Crystal & Symmetry & Functional & Remark & Magnetic moment [Bohr magnetons per atom] \\
\hline
InGaSe & C2/m & r2SCAN+rVV10 & - & 0.0 \\
Mg2NiO3 & P-3m1 & r2SCAN+U & the magnetic order is undecided & 0.3 \\
Nb2S5 & Cm & r2SCAN+rVV10 & - & 0.0 \\
Li7Mn20O40 & Cm & r2SCAN+U & the magnetic order is undecided & 1.0 \\
TiCF7 & P21/c & r2SCAN+U+rVV10 & - & 0.0 \\
Ru2Ti & I4/mmm & r2SCAN & - & 0.0 \\
Cu3O5Sn & Pna21 & r2SCAN+U & - & 0.0 \\
MnS2Sn & Pnma & r2SCAN+rVV10 & - & 0.0 \\
SrBi2NiSe5 & Cmcm & r2SCAN & - & 0.0 \\
perovskite CdO3V & Pnma & r2SCAN+U & - & 0.0 \\
NbS8TaW2 & Pmm2 & r2SCAN+D4 & - & 0.0 \\
ZnTi2GeS6 & P-3m1 & r2SCAN+rVV10 & - & 0.0 \\
BMn2O4 & Pnma & r2SCAN+U & the magnetic order is undecided & 0.0 \\
OSZn2 & Pna21 & r2SCAN+rVV10 & - & 0.0 \\
GeN4Zr2 & Pbam & r2SCAN & - & 0.0 \\
B2O6ScY & P-1 & r2SCAN & - & 0.0 \\
Ag2O2Sr & I41/amd & r2SCAN & - & 0.0 \\
V9InSn2 & P-3c1 & r2SCAN & - & 0.0 \\
NiSi3 & P-3m1 & r2SCAN & - & 0.0 \\
AlGe4 & Pmma & r2SCAN & - & 0.0 \\
Gd2S3-type O3Y2 & - & r2SCAN & - & 0.0 \\
TaVI6 & Fdd2 & r2SCAN & the magnetic order is undecided & 0.2 \\
WRe4OsC3 & P-6m2 & r2SCAN & - & 0.0 \\
GaNbO6Ru & P-1 & r2SCAN & - & 0.0 \\
FeP3Ru & C2/m & r2SCAN+rVV10 & the magnetic order is undecided & 0.0 \\
CuGaP & Pmm2 & r2SCAN+rVV10 & - & 0.0 \\
NiGaO3 & P21/m & r2SCAN+U & the magnetic order is undecided & 0.0 \\
IrNa4O4 & I4/m & r2SCAN & - & 0.0 \\
ScFe2Ir4Zn & P4/mmm & r2SCAN & - & 1.1 \\
CdS3Zn2 & Cc & r2SCAN & - & 0.0 \\
Li7Mo4O24TaTc3 & R3 & r2SCAN+U & - & 0.0 \\
CuNiSi2 & Cmcm & r2SCAN & - & 0.0 \\